Crystal, Symmetry, Theory, Theoretical VBM–CBM gap [eV]
cubic thallium uranium sulfide (TlUS₃), Pm3̄m, HSE06, 1.62
trigonal HgVAsO₆, P312, r²SCAN, 1.13